According to RPBE//rev-vdW-DF2, the reaction Si2H6* → SiH3SiH2* + H* on Ru(0001) precovered with 1.9 acac per nm² (1.59 nm² cell, acac: acetylacetonate) (remark: not checked against measurements; an adsorbate has partly split; it may split as it lands; an adsorbed state may be short-lived) has a ΔE of reaction with adsorbates at infinite separation of -0.24 eV.